First-principles data

formula	space group	system	method	remark	result
Zr3TiO8	I-42m	+1.6% biaxial strain in the (001) plane, other dimensions held	hybrid DFT (HSE06)	doubtful	CBM effective mass 1.54 m_e
La2AgAuO4	P-1	-1% uniaxial strain along [010]	DFT-PBEsol	-	elastic strain energy 0.531 meV/atom; uniaxial stress (tension positive) -0.832 GPa
C₄Br₄S₃	No. 2	+1.5% biaxial (010) strain at constant perpendicular cell length	HSE06+D3	doubtful	CBM effective mass 1.98 m_e
CrAuPd₆	No. 123	-	optB88-vdW	not the ground state	computed band-gap energy 0.00 eV